Calculated properties

r2SCAN meta-GGA gives monoclinic ZnAu4Pd (#12) a worst-axis ρ0λ of 15.9 ×10⁻¹⁶ Ω m².
r2SCAN meta-GGA predicts that HfPd4Zn3 (Pmma) has a worst-axis ρ0λ of 38.9 ×10⁻¹⁶ Ω m².